DFT results

Q: What does DFT (PBE) give for ordered HgSe0.25Te0.375S0.375 (#6)?
A: The mass density is 7.379 g/cm^3, the average nearest-neighbor distance is 2.684 Å, the a is 7.732 Å, the length of lattice vector b is 4.470 Å, the length of lattice vector c is 14.83 Å and the lattice angle β of the conventional cell is 100.2 deg.

Q: What does PBE+D3(BJ) give for BeBrF (#46)?
A: The mass density is 2.773 g/cm^3, the average nearest-neighbor distance is 1.779 Å, the a is 4.804 Å, the length of lattice vector b is 5.927 Å, the length of lattice vector c is 9.077 Å and the average of the 2 shortest interatomic distances from the F site is 1.567 Å.

In experiments on unstrained NiSi2 (cubic, Fm-3m), the density is 4.83 g/cm³ (298 K).
Q: What does DFT (PBE) give for fluorite-type NiSi2 ((001) plane strained biaxially by +1.5%)?
A: The mass density is 4.689 g/cm^3, the average nearest-neighbor distance is 2.365 Å, the smallest first-neighbour distance of silicon is 2.365 Å, the maximum distance from Si to its first-shell neighbors is 2.365 Å and the perpendicular strain ε⊥ along the (001) normal is -2.083 %.

Experimentally, RbI (NaCl type, Fm-3m) at ambient pressure has a density of 3.55 g/cm³.
Q: What does DFT (PBE) give for NaCl-type RbI (under 1 GPa)?
A: The mass density is 3.657 g/cm^3, the average nearest-neighbor distance is 3.640 Å and the shortest Rb–X distance (X any atom) is 3.640 Å.

Task: estimate the DFT (PBEsol) result for Ga2AlP3 (#156).
Answer: mass density 3.548 g/cm^3, average nearest-neighbor distance 2.358 Å, a 3.854 Å, length of lattice vector c 9.437 Å and average of the 4 shortest interatomic distances from the P site 2.360 Å

Task: estimate the DFT (PBE) result for NbHfSiGe (#47).
Answer: mass density 8.912 g/cm^3, average nearest-neighbor distance 2.684 Å, a 3.750 Å, length of lattice vector b 3.840 Å, length of lattice vector c 4.815 Å and average of the 12 shortest interatomic distances from the Hf site 2.938 Å

Task: estimate the DFT (PBEsol) result for CrMnSeTe (P3m1) (remark: doubtful: the run may have ended in a false, metastable or unconverged electronic or spin state).
Answer: mass density 7.986 g/cm^3, average nearest-neighbor distance 2.359 Å, a 3.931 Å, length of lattice vector c 4.872 Å and average of the 8 shortest interatomic distances from the Mn site 2.537 Å

Q: What does DFT (PBEsol) give for Ga3P2N (Cmc21)?
A: The mass density is 4.732 g/cm^3, the average nearest-neighbor distance is 2.096 Å, the a is 10.86 Å, the length of lattice vector b is 6.236 Å, the length of lattice vector c is 5.907 Å and the first-shell ⟨d⟩ at the Ga site is 1.980 Å.